| compound | symmetry | system | method | remark | result |
|---|---|---|---|---|---|
| IrSn4 | P4/nbm | - | PET-OMAD-S (machine-learned potential) | - | lowest zone-center optical phonon frequency (negative if imaginary) 36.55 cm^-1 |
| AuIrHf₄ | P4/mmm, no. 123 | - | HSE06 hybrid DFT | - | density of states within about 0.2 eV of the Fermi energy 0.358 states/eV per atom |
| ZrBr2I2 | P-1 | neutral Br vacancy, 30-atom cell | PBE0 | doubtful | computed largest energy gap near the Fermi level 2.147 eV |
| CdAg₂SiSeTe₃ | Cm, no. 8 | (010) facet, 17.5 Å slab | r2SCAN+D3(BJ) | - | computed E_gap 1.0 eV |
| Ga8P5As3 | P1 | - | HSE06 hybrid DFT | - | computed largest energy gap near the Fermi level 2.088 eV; computed HOMO-LUMO gap 2.088 eV |
| Sc2GaAl5N8 | Cm | neutral Ga interstitial, 32-atom cell | r2SCAN meta-GGA | - | maximum host-atom displacement Δr_max 0.519 angstrom |
| BiInO₃ (bismuth indate) | Pnma, no. 62 | substitutional Tl on the In site (Tl_{In}), 12.5% Tl doping | HSE06 hybrid DFT | - | computed largest energy gap near the Fermi level 3.199 eV; computed HOMO-LUMO gap 3.199 eV |
| Zn₅CdMg₂O₈ | R3m, no. 160 | neutral Mg-on-Zn antisite defect (Mg_{Zn}) (site 2 of 5), supercell of 48 atoms | HSE06 hybrid DFT | - | computed largest energy gap near the Fermi level 1.824 eV; computed HOMO-LUMO gap 1.824 eV |
| ordered W₀.₂Mo₀.₈Ge₂ | Fmmm, no. 69 | - | SevenNet-l3i5 (machine-learned potential) | - | Hill shear modulus 70.31 GPa; aggregate Young's modulus Y (VRH) 185.3 GPa; ν_VRH 0.318; aggregate compressional wave velocity V_P 5.322 km/s; shear sound speed (polycrystalline) 2.751 km/s; Θ_D (elastic) 368.4 K |
| ZnPt₂Ge₂ | - | (112̄0) slab, ~9 Å thick, indexed on the ordered crystal's axes | HSE06 hybrid DFT | - | density of states within about 0.2 eV of the Fermi energy 0.212 states/eV per atom |
| PtNi2Si3 | R3m | - | SevenNet-l3i5 (machine-learned potential) | without LO-TO splitting | highest Γ-point phonon frequency 380 cm^-1 |
| V₂N (divanadium nitride) | P4₂/mnm, no. 136 | - | r2SCAN meta-GGA | - | density of states within about 0.4 eV of the Fermi energy 0.810 states/eV per atom |
| Sn₂MoNb₅ | P4̄m2, no. 115 | substitutional vanadium on the Nb site (site 1 of 2), 10% V doping | HSE06 hybrid DFT | - | density of states within about 0.4 eV of the Fermi energy 0.766 states/eV per atom |
| In₆AgBa | P4/mmm, no. 123 | substitutional Pt on the Ag site (Pt_{Ag}), substituted fraction x = 1/4 | r2SCAN meta-GGA | doubtful | substitution energy -1.3 eV |
| Cu₂Pd₅Ti | I4/mmm, no. 139 | - | EAM (force field) | - | volume 15 Å^3/atom |
| InAl2AsSb2 | Imm2 | (010) surface, 19.4 Å film | HSE06 hybrid DFT | - | electron affinity 4.1 eV |
| HCoOCl | P6₃mc, no. 186 | (112̄0) facet, 4.9 Å slab | r2SCAN meta-GGA | - | electron affinity 5.3 eV |
| Ni₄Zr₃Ge₂Si₂ | C2/m, no. 12 | neutral interstitial H (Hᵢ), 33-atom host supercell, chemical potentials taken from the elemental phases | HSE06 hybrid DFT | doubtful: it includes the strain energy of another functional's geometry | defect formation enthalpy ΔH_f 0.6 eV |
| In₂Ag₂GeO₆ | C2/m, no. 12 | - | r2SCAN meta-GGA | - | Θ_D (elastic) 300.1 K |
| SnYMg₁₄ | P6̄m2, no. 187 | neutral Y-on-Mg antisite defect (Y_{Mg}) (next to 10 Mg and 2 Y), 32-atom host supercell, chemical potentials taken from the elemental phases | optB88-vdW | doubtful: it includes the strain energy of another functional's geometry | defect formation enthalpy ΔH_f 0.2 eV |
| K₄IBrCl₂F₄ | Amm2, no. 38 | - | r2SCAN-L | - | m_h* (harmonic average over directions) 2.165 m_e |
| Ni₂TaS₃ | P2₁/m, no. 11 | free-standing 2D crystal, 1 layer thick | rev-vdW-DF2 | - | ΔH_f -0.7 eV per atom |
| Nb₂YLaO₈ | I4̄, no. 82 | - | r2SCAN meta-GGA | doubtful | m_h* (harmonic average over directions) 1.957 m_e |
| Ga₂Ge₂O₇ | P2₁/c, no. 14 | substitutional Bi on the Ge site (Bi_{Ge}), substituted fraction x = 1/8 | r2SCAN meta-GGA | - | net spin magnetic moment per cell 1 μ_B; largest single-site spin moment (m_max) 0.260 μ_B |
| Ni₅CoV₂ | I4/mmm, no. 139 | - | SevenNet-l3i5 (machine-learned potential) | - | volume 11 Å^3/atom |
| Al₃CuPt₂ | P4̄m2, no. 115 | substitutional Pb on the Al site (Pb_{Al}) (next to 4 Pt), substituted fraction x = 1/12 | r2SCAN meta-GGA | - | density of states within about 0.4 eV of the Fermi energy 0.377 states/eV per atom |
| IrCoGa2 | Fm-3m | neutral Ir-on-Co antisite, 32-atom cell | GGA-PBEsol | doubtful | net spin magnetic moment per cell 1.967 μ_B |
| Al₄RhIr₃ | I4/mmm, no. 139 | substitutional Ge on the Al site (Ge_{Al}), substituted fraction x = 1/16 | SG4 | doubtful: it includes the strain energy of another functional's geometry | substitution energy 2.0 eV |
| Mn3Rh | Pm-3m | (111) surface, 4.1 Å film | GGA-PBEsol | - | vacuum work function 5.1 eV |
| K3Ta2BiO9 | P-3m1 | W substituting for Ta, 1 in 4 | optB88-vdW | doubtful: the moment doesn't fit the electron count, so bands are partly filled on this k-mesh | computed largest energy gap near the Fermi level 0.618 eV; computed HOMO-LUMO gap 0.000 eV |
| Ni₆ScSi₆ | P6/mmm, no. 191 | - | HSE06 hybrid DFT | - | ΔH_f -0.6 eV per atom |
| Al₃Ga₃InSb₇ | P1, no. 1 | neutral Al-on-Sb antisite defect (Al_{Sb}) (site 1 of 7), supercell of 28 atoms | r2SCAN meta-GGA | - | computed largest energy gap near the Fermi level 0.357 eV; computed HOMO-LUMO gap 0.000 eV |